First-principles data

Within r2SCAN meta-GGA, RhBiSb (P21/c) is found to have a color coordinate L* of 79, a CIE a* of -2, a CIELAB b* of -2 and a chroma in the CIE L*a*b* colour space of 2.
Nb2La3P2N4 (I4/mmm, tetragonal) was studied in r2SCAN meta-GGA, where its color coordinate L* equals 70, its CIE a* equals 1, its CIELAB b* equals 3 and its chroma in the CIE L*a*b* colour space equals 3.
Within r2SCAN meta-GGA, ZnScGe (Pnma, orthorhombic) is found to have a color coordinate L* of 76, a CIE a* of 0.00, a CIELAB b* of 1 and a chroma in the CIE L*a*b* colour space of 1.
alpha-Nb2C (Pnma, orthorhombic) was studied in r2SCAN meta-GGA, where its color coordinate L* equals 77, its CIE a* equals 0.00, its CIELAB b* equals 2 and its chroma in the CIE L*a*b* colour space equals 2.